{"compound": "KLu2AuO4", "space_group": "P-3m1", "method": "r²SCAN+rVV10, fully quasi-harmonic", "direction-averaged CLTE at 300 K (full QHA with r2SCAN) [ppm/°C]": 8.3}
{"compound": "Ba3Lu4O9", "space_group": "R3, no. 146", "method": "r2SCAN", "direction-averaged CLTE at 300 K (full QHA with r2SCAN) [ppm/°C]": 10.1, "degree of cancellation of the positive thermal expansivity contribution by negative-γ phonon modes at T = 300 K (r2SCAN meta-GGA) [%]": 0.0}
{"compound": "α-Al2O3", "method": "r2SCAN", "direction-averaged CLTE at 300 K (full QHA with r2SCAN) [ppm/°C]": 5.7, "degree of cancellation of the positive thermal expansivity contribution by negative-γ phonon modes at T = 300 K (r2SCAN meta-GGA) [%]": 0.0, "expt.": "linear thermal expansion coefficient 8 10⁻⁶/K (dense ceramic)"}
{"compound": "La2ZnO2Cl4", "space_group": "P-4m2, no. 115", "method": "r²SCAN+rVV10, fully quasi-harmonic", "direction-averaged CLTE at 300 K (full QHA with r2SCAN) [ppm/°C]": 15.2}
{"compound": "gamma′-Fe3PtN", "method": "r²SCAN+rVV10", "direction-averaged CLTE at 300 K (full QHA with r2SCAN) [ppm/°C]": 15.1, "degree of cancellation of the positive thermal expansivity contribution by negative-γ phonon modes at T = 300 K (r2SCAN meta-GGA) [%]": 0.0}